transition-state theory on rev-vdW-DF2//r²SCAN+rVV10 run on clean tungsten (110) surface, reaction C5H13O2Si* → C3H7* + C2H6O2Si* at a full inhibitor layer of trimethoxy(propyl)silane (bound by Si(nPr)(OMe)3 → SiC5H13O2* + CH2O* + ½ H2; 2.0 per nm²), 1.48 nm² cell (remark: r2SCAN+rVV10 missed its lab check on layers' densities and losses; an unconfirmed saddle; the products may lie far above their lowest places; with estimated vibrations) finished: log10 of the reverse rate constant in s⁻¹ (250 °C) = 10.9
transition-state theory on r²SCAN+rVV10 run on clean TiN(100), reaction [C4H9S]* + W(CO)6 → [C4H9S]W(CO)5* + CO at a full inhibitor layer of butanethiol (bound by BuSH → C4H9S* + ½ H2; 5.6 per nm²), less one molecule per cell,, 1.78 nm² cell, gas at 10 Pa (remark: not checked against measurements; a higher saddle may lie on the way; an unconfirmed saddle; other bonds change too; the reference layer relaxed to a lower form; with estimated vibrations) finished: log10 of the reverse rate constant in s⁻¹ (250 °C) = 4.6